| Compound | Symmetry | Method | E$_{f}$ [eV atom⁻¹] |
|---|---|---|---|
| In$_{6}$P$_{3}$As$_{2}$Sb | P$\bar{4}$m2, no. 115 | PET-OMAD-S (machine-learned potential) | -0.2 |